Computed values

PBEsol on r²SCAN+rVV10 geometries gives a free-standing (001) film of 10 cation layers cut from α-PbO2-type (Pbcn) TiO2 (indexed on a 4.5 × 5.5 × 4.9 Å cell, bare) (remark: not checked against measurements; these methods wrongly put other TiO2 phases below rutile) an energy relative to bulk rutile (P42/mnm) of 164.2 meV per cation and a total energy of the uncleaved crystal relative to that of bulk rutile (space group P42/mnm) of -23.0 meV per cation.